DFT results

Within SevenNet-0 (machine-learned potential), Cu7Pb [Fm-3m] is found to have a compression modulus of 104 GPa.
Within r2SCAN, Ta4Co7Ag [R-3m] (-1% uniaxial strain along [1-100]) is found to have a total magnetic moment per atom of 0.94 μ_B/atom.
Within PBEsol, Nb4Mn3Fe [Pmmm] is found to have a mean atomic volume of 13.8 Å³/atom.
Ca4Au4AsPBi2 [P3m1] (on the lattice of Sr4Au4AsPBi2) was studied in r2SCAN, where its computed bandgap energy equals 0.00 eV.
Within BEEF-vdW, C17Fe5PdO16 [P-1] (remark: doubtful: it includes the strain energy of another functional's geometry) is found to have an E_form of -0.69 eV per atom.
MnPd2PtNi4 [P4/mmm] was studied in HSE06, where its DOS near E_F (about ±0.2 eV) equals 0.276 states/eV per atom, its spin polarization near the Fermi level equals -5.23 % and its largest local spin magnetic moment μ_spin equals 4.140 Bohr magnetons.
Within PBEsol+SOC, Cr4N3 [I4/mmm] (remark: doubtful) is found to have a total magnetic moment per atom of 0.17 μ_B/atom.
Ba4SrCdN2Bi2 [Cmmm] was studied in LAK (remark: doubtful: the gap is so narrow that the bands may be crossed or inverted), where its computed bandgap energy equals 0.07 eV.
Au5In2 [Cccm] was studied in PET-OMat-S (machine-learned potential), where its E_form equals -0.15 eV per atom.
Pt4Cd3Al [I4/mmm] was studied in r2SCAN+rVV10, where its DOS near E_F (about ±0.2 eV) equals 0.208 states/eV per atom.
Within LDA, ZrIrGa5 [P4/mmm] (ε_biax = +2% in the (001) plane) is found to have a DOS near E_F (about ±0.2 eV) of 0.419 states/eV per atom.
C2H12Ga2N2 [P21/c] (under an applied pressure of 4 GPa) was studied in TM (remark: doubtful), where its directional harmonic mean hole mass ⟨1/m_h*⟩⁻¹ equals 1.739 m_0.